Formula & Symmetry & experiment & Method & Result \\
\hline
FeO$_3$V & R3c & FeO3V (phase not stated): saturation moment per atom = 0.03 μB (4.2 K, at 11 kG, weak net moment, vibrating coil magnetometer) & r²SCAN+rVV10 & site magnetic moment (max.) 3.69 Bohr magnetons; μ_0M_s 0.71 T; magnitude of the spin polarisation P at the Fermi energy 100 %; E(lowest non-FM order) − E(FM) -226 meV per magnetic atom \\
As$_2$CuY$_2$ & P6$_3$/mmc & - & DFT-r2SCAN & formation energy from the elements -1.3 eV per atom \\
cesium tetrabromopalladate (Cs$_2$PdBr$_4$) & I4/mmm & - & DFT-HSE06 & computed band gap E$_g$ 2.9 eV \\
I$_3$KMg & P6$_3$/mmc & - & r²SCAN+rVV10 & volume 39 A^3/atom \\